Formula	Space group	System	Method	Remark	Result
2H-moly disulfide	P6_3/mmc	Co(i) defect	DD-RSH-CAM	-	nearest-neighbour Co–S distance, charge state +2 2.21 angstrom; nearest-neighbour Co–S distance, charge state +1 2.17 angstrom; nearest-neighbour Co–S distance, charge state 0 2.18 angstrom; nearest-neighbour Co–S distance, charge state -1 2.22 angstrom
Co_W–H_ad complex in free-standing monolayer 2H-WS2	-	-	HSE	such sites, shapes and spins missed their lab check	nearest-neighbour Co–S distance in charge state 0 2.20 angstrom; Q_B(Co) at q = 0 0.58 e; nearest-neighbour H–S distance in charge state 0 1.35 angstrom; vertical distance of H above the outermost atomic plane, charge 0 1.13 angstrom; Q_B(H) at q = 0 0.00 e; μ_spin, net, at charge -1 1 μ_B